Computed values

1. P6/mmm MgB2(0001) deposited on P-1 HfZrO4(001) [baddeleyite (001)]: r²SCAN+rVV10 with HSE06 band edges (remark: this method failed a lab check: a barrier's change between two metals on one substrate) Schottky barrier height for electrons 1.74 eV, Schottky barrier height for holes 3.63 eV
2. I4/mmm Hf3Te2(001) deposited on R-3m LaCuO2(01-12): r²SCAN+rVV10 with HSE06 band edges (remark: this method failed a lab check: a barrier's change between two metals on one substrate) Schottky barrier height for electrons 2.42 eV, Schottky barrier height for holes 1.40 eV
3. hexagonal gallium arsenate (P6_222, hexagonal): r2SCAN volumetric mass density 3.45 g cm⁻³, decomposition energy (negative if stable) 79 meV per atom, E_coh 4.42 eV atom⁻¹; vs experiment: GaAsO4 (hexagonal, P3121): density = 4.2 g/cm³
4. P2_1/c Pb2O3(100)/F-43m BeTe(110) stack: r²SCAN+rVV10 with HSE06 band edges band offset VBM(Pb2O3) − VBM(BeTe) -1.76 eV, band offset CBM(Pb2O3) − CBM(BeTe) -2.15 eV
5. GaAsP (P content 68.75%)/In0.4375Al0.1875Ga0.375As heterojunction grown on GaAs(001): HSE06 + spin-orbit coupling band offset CBM(In0.4375Al0.1875Ga0.375As) − CBM(GaAs0.3125P0.6875) -0.348 eV, band offset VBM(GaAs0.3125P0.6875) − VBM(In0.4375Al0.1875Ga0.375As) -0.235 eV, theoretical band gap of GaAs0.3125P0.6875 1.66 eV, theoretical band gap of In0.4375Al0.1875Ga0.375As 1.07 eV
6. Fm-3m VH2(111) deposited on Fm-3m Cu(111), fit 3: r²SCAN+rVV10 interface separation energy 2.27 J/m^2, closest atomic contact across the interface 1.71 Å, contact potential difference Φ(VH2) − Φ(Cu) -0.324 eV
7. orthorhombic silver metasilicate (P2_12_12_1, orthorhombic): r2SCAN volumetric mass density 6.01 g cm⁻³, decomposition energy (negative if stable) 13 meV per atom, E_coh 4.71 eV atom⁻¹; vs experiment: density = 6.07 g/cm³ (orthorhombic)
8. hexagonal Ti7Al (P-6m2, hexagonal): r2SCAN K_0 119 GPa
9. P2_13 CoSi(100) deposited on I4_1md TaP(101): r²SCAN+rVV10 interface separation energy 3.23 J/m^2, closest atomic contact across the interface 2.08 Å, contact potential difference Φ(CoSi) − Φ(TaP) -0.100 eV
10. P-6m2 TaN(10-10) on Fddd Sc2S3(001): r²SCAN+rVV10 closest atomic contact across the interface 2.36 Å, interface dipole (ID) 0.654 eV
11. InGaSb (In content 50%)/InAlSb (In content 12.5%) heterojunction grown on GaSb(001): HSE06 + spin-orbit coupling band offset CBM(In0.125Al0.875Sb) − CBM(In0.5Ga0.5Sb) 0.547 eV, band offset VBM(In0.5Ga0.5Sb) − VBM(In0.125Al0.875Sb) 0.476 eV, theoretical band gap of In0.5Ga0.5Sb 0.328 eV, theoretical band gap of In0.125Al0.875Sb 1.35 eV
12. C2/m HgCdO2(100)/C2/c SrSiO3(10-1) stack: r²SCAN+rVV10 with HSE06 band edges band offset VBM(HgCdO2) − VBM(SrSiO3) 1.74 eV, band offset CBM(HgCdO2) − CBM(SrSiO3) -2.87 eV
13. Fddd TiGe2(010) deposited on P-3m1 CaI2(0001): r²SCAN+rVV10 closest atomic contact across the interface 3.62 Å, interface dipole (ID) 0.393 eV
14. single-layer MoSe2 supported on Sn(101): r²SCAN+rVV10 with HSE06 band edges (remark: this method failed a lab check: a barrier's change between two contacts, against spectra) Schottky barrier height for electrons 0.774 eV, Schottky barrier height for holes 1.03 eV
15. Sc3InO (Pm-3m): r2SCAN r2SCAN work of adhesion to Mg(0001) 1.82 J/m^2, ratio of work of adhesion to work of cohesion for the interface with Mg(0001) (DFT-r2SCAN) 1.493
16. P6_3mc CdS(0001)B deposited on R-3c Al2O3(0001), fit 2: r²SCAN+rVV10 interface separation energy 1.09 J/m^2, closest atomic contact across the interface 2.18 Å, interface dipole (ID) -0.741 eV